First-principles data

With PBEsol, we obtain for ilmenite-type ZnSnO3 (R-3, rhombohedral) (biaxially strained by +1.5% in the (0001) plane, cell otherwise fixed) (remark: without LO-TO splitting) a highest zone-center phonon frequency of 579 cm⁻¹.